Formula & Space group & Functional & Remark & Enthalpy of mixing ΔH_mix from the P4/nmm end members InBi and InSb [meV atom⁻¹] \\
\hline
In4BiSb3 & I4mm & LDA & doubtful: it includes the strain energy of another functional's geometry & 1.804 \\
In4Bi3Sb & #107 & LDA & doubtful: it includes the strain energy of another functional's geometry & 1.770 \\